Computed values

Rb2Ag2HfTe4 [P42/mcm]
functional: r²SCAN
volume: 35.6 Å³ per atom

KBa4Sr3Bi3Te3 [P21/m], (20-1) surface
functional: r2SCAN+rVV10
surface energy: 0.51 J/m²

ordered Hf0.75Zr0.25O2 [P-42m]
functional: r2SCAN, of the electrons alone, at long wavelengths
birefringence: 0.109
refractive index: 2.196

LuHfTaN4 [Cmc21]
functional: r²SCAN
density: 11.76 g/cm³
energy above competing phases: -23 meV/atom
cohesive energy: 7.13 eV/atom

Ca4PdO5 [I4/m], spin polarization neglected
functional: r2SCAN+rVV10
formation energy: -2.63 eV per atom

Be2BPN4 [I-4]
functional: PBEsol
density: 3.34 g/cm³
energy above competing phases: 5 meV/atom

Nd3Pt2 [R-3], compare: mixture
functional: BEEF-vdW against the same mixture
energy in BEEF-vdW above the mixture of its competing phases: 4 meV per atom

β-Fe2Mo3O12
functional: r2SCAN+U
largest atomic moment: 4.03 μB
magnetisation: 0.00 T
lead of parallel spins over the best other order: -7 meV per magnetic atom
observed: Fe2Mo3O12 (P21/c): ordered moment = 4.34 μB (for Fe, neutron diffraction)

HoBiIn2O6 [Pmc21]
functional: r²SCAN
formation energy: -2.19 eV per atom

V4C3N [Pm-3m]
functional: r²SCAN
largest atomic moment: 0.61 μB
magnetisation: 0.00 T
size of the spin polarisation at Fermi level: 0.00 %
lead of parallel spins over the best other order: -20 meV per magnetic atom

Pu2C3-type Y2C3, (211) surface plane
functional: r2SCAN+rVV10
surface energy: 1.44 J/m²

Pt2CuSi2 [P-3m1]
functional: r²SCAN
formation energy: -0.49 eV per atom

Ca7Cd4Sb4Te5 [R-3m]
functional: G0W0 from r2SCAN (with r2SCAN's spin-orbit coupling added)
computed least direct gap by G0W0 with spin-orbit coupling: 1.14 eV
computed excess of the least direct gap over the band gap by G0W0 with spin-orbit coupling: 0.00 eV

Mg2InAlO5 [R3m]
functional: r²SCAN
density: 4.41 g/cm³
cohesive energy: 5.35 eV/atom

rock-salt SrPo, hydrogen interstitial
functional: the study of a defect (r2SCAN, against HSE06's band edges)
defect's formation energy in mid-gap, under the growth that favours it: 1.97 eV

Fe3Ga2Al [Imma]
functional: r²SCAN
volume: 12.9 Å³ per atom

Rb2Nb40Sb11Te4I2 [Imm2]
functional: r2SCAN+rVV10
formation energy: -0.41 eV per atom

Ca2IrAs [Cmcm]
functional: r2SCAN+rVV10
volume: 21.0 Å³ per atom

BaGd7Sc8O15F [Cm], (130) surface plane
functional: r²SCAN
remark: may be polar
surface energy: 0.87 J/m²

LiAgZn2Si2O6(OH)2 [P1]
functional: HSE06
computed band gap: 3.60 eV

Cu2MgTiO4 [C2/m]
functional: HSE06
computed least direct gap: 2.27 eV
density: 4.80 g/cm³
energy above competing phases: 16 meV/atom

Mg4NiRh6Bi6 [Im-3m]
functional: r2SCAN+rVV10
formation energy: -0.22 eV per atom

MgGa2SiN4 [I-42m]
functional: HSE06
computed least direct gap: 4.37 eV
computed band gap with spin-orbit coupling: 4.18 eV

InAlO3 [C2/m]
functional: HSE06
volume: 11.8 Å³ per atom

HfFe2B4 [Immm]
functional: r²SCAN
density: 8.63 g/cm³
energy above competing phases: 129 meV/atom
cohesive energy: 6.26 eV/atom
states at Fermi level: 0.28 per eV per atom

Pd7InBi13 [R3]
functional: r²SCAN
formation energy: -0.22 eV per atom

HfRu2Si2 [I4/mmm], (001) surface plane
functional: r²SCAN
remark: on (001), with the saddle 0.07 eV below the gas
barrier to splitting gaseous H2 in r2SCAN: 0 eV

Sr2IrTaO6 [P21/c]
functional: r²SCAN
formation energy: -2.69 eV per atom

Zn15PdSn8O32 [P-1]
functional: r2SCANh
volume: 11.6 Å³ per atom

Pt2Ga2Al [P-3m1]
functional: r2SCAN+rVV10
net magnetic moment: 0.00 μB per atom

HfTiPbN [P-6m2]
functional: r²SCAN
formation energy: -0.97 eV per atom

TaGa3 [I4/mmm]
functional: r2SCAN+rVV10
bulk modulus: 148 GPa